Simulation summary

r2SCAN run on Mg2Zn2S3Se (R3m), gallium replacing zinc (Ga_Zn) (next to 4 S), on 1 of 8 sublattice sites finished: substitution energy = 1.66 eV
PBEsol run on NpIrSn (10-10) (P-62m), film 12.6 angstroms in thickness finished: work function Φ = 3.38 eV